Simulation summary

crystal; case; method; remark; ΔBE (Hf 4f, Fermi-referenced solid minus vacuum-referenced HfF4 gas) [eV]
TiN(001)/a-HfO2/TiN(001) (+5.2 O/nm²); "Hf atom (bonded to 6 O at 1.96 to 2.45 Å; 5.5 Å into the amorphous HfO2 from the electrode's outer plane) in a stack"; r2SCAN ΔSCF; "atoms' shifts narrowly missed their lab check; one small model of the interface; the stack has a lower, rebuilt form; the oxide's binding energies are probably too high"; -8.87
W(001)/Hf0.5Zr0.5O2 (orthorhombic)/W(001) + 6.0 O/nm²; mean line of the regular Hf atoms 3 to 5.5 Å from the metal in the orthorhombic Hf0.5Zr0.5O2 in a stack; r2SCAN ΔSCF; "one small model of the interface; the stack has a lower, rebuilt form; the oxide's binding energies are probably too high"; -8.49
amorphous HfO2 between Pt(111) electrodes; mean line of the regular Hf atoms 3 to 5.5 Å from the metal in the amorphous HfO2 in a stack; r2SCAN ΔSCF; "one small model of the interface; the stack has a lower, rebuilt form; the oxide's binding energies are probably too high"; -9.29
monoclinic HfO2(010) between Mo(110) electrodes; "Hf atom (bonded to 5 O at 2.05 to 2.30 Å and 2 Mo at 3.13 to 3.42 Å; 2.8 Å into the monoclinic HfO2(010) from the electrode's outer plane) in a stack"; LAK ΔSCF on r2SCAN geometries; "atoms' shifts narrowly missed their lab check; one small model of the interface; a final state screened by an electron from the metal, up to 1 eV under the poorly screened one; the oxide's binding energies are probably too high"; -9.04